Simulation summary

We ran HSE06 on a Li_{Al}-B_{Al} pair in AlN (charge-state-specific ground-state geometry) (remark: not checked against measurements) and found that its transition level above the valence band top at a hydrostatic volume change of -1.5% (-1/-2) is 2.045 eV, its transition level above the valence band top at a hydrostatic volume change of +1.5% (-1/-2) is 2.054 eV, its transition level above the valence band top at -2% biaxial strain in the (001) plane (-1/-2) is 2.269 eV, its transition level above the valence band top at +2% biaxial strain in the (001) plane (-1/-2) is 1.820 eV, its transition level above the valence band top at -1% strain under uniaxial stress along [100] in the most favourable orientation (-1/-2) is 2.094 eV and its transition level above the valence band top at +1% strain under uniaxial stress along [100] in the most favourable orientation (-1/-2) is 2.006 eV. We ran HSE06 on Na on Mg's site next to a vacancy of Mg in MgO [Fm-3m] (in its lowest form at each charge) (remark: the supercell may bias an open shell's anisotropy; not checked against measurements) and found that its transition level above the valence band top at a hydrostatic volume change of -1.5% (+1/0) is 0.314 eV, its transition level above the valence band top at a hydrostatic volume change of +1.5% (+1/0) is 0.331 eV, its transition level above the valence band top at -2% biaxial strain in the (001) plane in the most favourable orientation (+1/0) is 0.239 eV, its transition level above the valence band top at +2% biaxial strain in the (001) plane in the most favourable orientation (+1/0) is 0.286 eV, its transition level above the valence band top at -1% strain under uniaxial stress along [110] in the most favourable orientation (+1/0) is 0.275 eV and its transition level above the valence band top at +1% strain under uniaxial stress along [110] in the most favourable orientation (+1/0) is 0.275 eV. We ran HSE06 on a F_{O}-F_{O} pair in α-Al₂O₃ (charge-state-specific ground-state geometry) (remark: the pair may not be bound; its two charges lie on unlike sites or axes; not checked against measurements) and found that its transition level above the valence band top at a hydrostatic volume change of -1.5% (+2/0) is 6.706 eV, its transition level above the valence band top at a hydrostatic volume change of +1.5% (+2/0) is 6.554 eV, its transition level above the valence band top at -2% biaxial strain in the (001) plane (+2/0) is 6.827 eV, its transition level above the valence band top at +2% biaxial strain in the (001) plane (+2/0) is 6.187 eV, its transition level above the valence band top at -1% strain under uniaxial stress along [100] in the most favourable orientation (+2/0) is 6.651 eV and its transition level above the valence band top at +1% strain under uniaxial stress along [100] in the most favourable orientation (+2/0) is 6.545 eV. We ran HSE06 on Vac_{In} in monoclinic InGaZnO₄ [P2/m] (no cation disorder, lowest-energy defect geometry at each charge) (remark: a doubtful state; the supercell may bias an open shell's anisotropy; not checked against measurements) and found that its transition level above the valence band top at a hydrostatic volume change of -1.5% (0/-2) is 1.381 eV, its transition level above the valence band top at a hydrostatic volume change of +1.5% (0/-2) is 1.474 eV, its transition level above the valence band top at +2% biaxial strain in the (001) plane (0/-2) is 1.334 eV, its transition level above the valence band top at -1% strain under uniaxial stress along [100] (0/-2) is 1.432 eV and its transition level above the valence band top at +1% strain under uniaxial stress along [100] (0/-2) is 1.414 eV. When a Si_{Hf}-F_{O} pair in monoclinic HfO₂ [P2₁/c] (charge-state-specific ground-state geometry) is calculated with HSE06 (remark: the supercell may bias an open shell's anisotropy; not checked against measurements), the transition level above the valence band top at a hydrostatic volume change of -1.5% (+1/0) is 4.824 eV and the transition level above the valence band top at -1% strain under uniaxial stress along [100] (+1/0) is 4.813 eV. We ran HSE06 on Li on In's site in zinc-blende InP [F-43m] (in its lowest form at each charge) and found that its transition level above the valence band top at a hydrostatic volume change of -1.5% (-1/-2) is 0.289 eV, its transition level above the valence band top at a hydrostatic volume change of +1.5% (-1/-2) is 0.329 eV, its transition level above the valence band top at +2% biaxial strain in the (001) plane in the most favourable orientation (-1/-2) is 0.219 eV, its transition level above the valence band top at -1% strain under uniaxial stress along [110] in the most favourable orientation (-1/-2) is 0.269 eV and its transition level above the valence band top at +1% strain under uniaxial stress along [110] in the most favourable orientation (-1/-2) is 0.295 eV. We ran HSE06 on N_{Si} in beta-Si₃N₄ (charge-state-specific ground-state geometry) (remark: the supercell may bias an open shell's anisotropy; not checked against measurements) and found that its transition level above the valence band top at a hydrostatic volume change of -1.5% (+1/0) is 1.313 eV, its transition level above the valence band top at a hydrostatic volume change of +1.5% (+1/0) is 1.050 eV, its transition level above the valence band top at -2% biaxial strain in the (001) plane (+1/0) is 1.195 eV, its transition level above the valence band top at +2% biaxial strain in the (001) plane (+1/0) is 1.172 eV, its transition level above the valence band top at -1% strain under uniaxial stress along [100] in the most favourable orientation (+1/0) is 1.150 eV and its transition level above the valence band top at +1% strain under uniaxial stress along [100] in the most favourable orientation (+1/0) is 1.169 eV. When Siᵢ in 3C-SiC (charge-state-specific ground-state geometry) is calculated with HSE06 (remark: the spin is unsure; not checked against measurements), the transition level above the valence band top at a hydrostatic volume change of -1.5% (+3/+2) is 1.830 eV, the transition level above the valence band top at a hydrostatic volume change of +1.5% (+3/+2) is 1.853 eV, the transition level above the valence band top at -2% biaxial strain in the (001) plane in the most favourable orientation (+3/+2) is 1.678 eV, the transition level above the valence band top at +2% biaxial strain in the (001) plane in the most favourable orientation (+3/+2) is 1.767 eV, the transition level above the valence band top at -1% strain under uniaxial stress along [110] in the most favourable orientation (+3/+2) is 1.763 eV and the transition level above the valence band top at +1% strain under uniaxial stress along [110] in the most favourable orientation (+3/+2) is 1.790 eV.